A Zn atom (with a share of the trapped electrons; neighbours O at 2.13, 2.15, 2.17 and 2.18 Å; nearest metal In at 2.64 Å; 2.59 Å from the defect) at interstitial H (charge -1; as a hydroxyl; nearest metals Ga at 2.5 Å, Ga at 2.6 Å, Zn at 2.6 Å, Ga at 2.8 Å and Zn at 2.9 Å) in a-InGaZnO4 obtained at a quenching rate of 270 K ps⁻¹ was studied in r2SCAN ΔSCF (remark: not checked against measurements; a learned potential made the glass; it may ionize in a larger cell; metals trap two of the electrons, and in HSE06 such forms are almost never as stable as charge +1; without the cell's charged background, about 0.2 eV higher per unit of positive charge), where its Zn 2p BE shift vs. mean Zn BE of the defect-free film equals 0.20 eV.
A Zn atom (neighbours O at 1.97, 1.97 and 2.07 Å; H at 1.61 Å; nearest metal Zn at 2.63 Å; 1.61 Å from the defect) at interstitial H (charge -1; as H on metal; nearest metals Zn at 1.6 Å, Zn at 1.7 Å, In at 2.7 Å, Zn at 2.7 Å and In at 2.8 Å) in amorphous In-Zn-O with In:Zn = 1:3 was studied in HSE06 ΔSCF on r2SCAN geometries (remark: not checked against measurements; a learned potential made the glass; usually not the lowest form at this charge; without the cell's charged background, about 0.2 eV higher per unit of positive charge), where its Zn 2p BE shift vs. mean Zn BE of the defect-free film equals 0.33 eV.
A Zn atom (neighbours O at 1.90, 2.01 and 2.03 Å; H at 1.57 Å; nearest metal Zn at 2.79 Å; 1.57 Å from the defect) at an O vacancy holding one H (charge -1; as H on metal; the missing O was bonded to 1 In, 1 Ga and 2 Zn; nearest metals Ga at 1.5 Å, In at 1.9 Å, Zn at 2.2 Å, In at 3.0 Å and In at 3.6 Å) in amorphous 2:1:2 indium-gallium-zinc oxide was studied in LAK ΔSCF on r2SCAN geometries (remark: not checked against measurements; a learned potential made the glass; metals trap two of the electrons, and in HSE06 such forms are almost never as stable as charge +1; without the cell's charged background, about 0.2 eV higher per unit of positive charge), where its Zn 2p BE shift vs. mean Zn BE of the defect-free film equals 0.17 eV.